Simulation summary

- V7Rh (Im-3m, No. 229): PBEsol electronic DOS in a window of about ±0.2 eV centered on the Fermi energy 1.195 states/eV per atom, GH 46.64 GPa, polycrystalline Young's modulus (Hill) 130.6 GPa, elastic stiffness c11 345.3 GPa, elastic stiffness c12 153.8 GPa, elastic stiffness c44 27.51 GPa